Simulation summary

formula, symmetry, theory, volume [Å³ per atom]
vanadium lithium copper carbide V4LiCuC2, P-6m2, WC, 12
Cs-Li-Bi compound CsLi5Bi2, P3m1, PET-OMat-S+D3(BJ) (machine-learned potential), 27